Calculated properties

crystal & symmetry & case & method & electron affinity (EA) [eV] \\
\hline
Ag$_2$VO$_8$P$_2$(011) & No. 14 & top layer half a plane of O, then half a plane of O and Ag$_2$O, from the bulk band edges & r²SCAN+U & 4.31 \\
CrScSr$_3$O$_6$(10$\bar{1}$1) & No. 167 & top layer half a plane of Cr, then O, from the bulk band edges & r²SCAN+U & 0.58 \\
RbVO$_2$(SeO$_4$)·3H$_2$O(100) & No. 4 & top layer O (out of OSe), then H (out of OH), O (out of OH), O, Se (out of OSe) and H, from the bulk band edges & r2SCAN meta-GGA & 4.57 \\
ZnCdO$_2$(110) & No. 33 & top layer O, then Zn, from the bulk band edges & r2SCAN meta-GGA & 5.54 \\
Zn$_2$MgTe$_3$(010) & No. 9 & top layer MgZnTe$_2$, then ZnTe, from the bulk band edges & r²SCAN+rVV10 & 3.39 \\
cubic zirconium oxysulfide(110) & - & top layer S, then ZrOS, from the bulk band edges & HSE06 hybrid DFT & 3.51 \\
ScInP$_2$O$_8$(310) & No. 119 & top layer O (out of InPO$_2$), then O, O, ScP and O, from the bulk band edges & HSE06 hybrid DFT & 3.40 \\
CuRb$_2$Br$_3$(013) & No. 62 & top layer Cu, then Rb, from the bulk band edges & r²SCAN+rVV10 & 1.77 \\
In$_5$AgTe$_8$(001) & No. 111 & top layer half a plane of Ag, then 2 Te, from the bulk band edges & r²SCAN+rVV10 & 4.51 \\
Ba$_2$NO$_6$H$_3$(20$\bar{2}$1) & No. 189 & top layer half a plane of OH, then O, from the bulk band edges & HSE06 hybrid DFT & 1.99 \\
LaCsP$_4$O$_{12}$(001) & No. 4 & top layer O (out of PO), then P (out of PO) and O, from the bulk band edges & HSE06 hybrid DFT & 2.23 \\
Ba4Zr3TiO12 & P4/mmm & (101) surface, ending in O (out of ZrO2) over Ba (out of BaO), O (out of TiO2), Ba (out of BaO) and ZrO2, from the bulk band edges & r2SCAN meta-GGA & 2.22 \\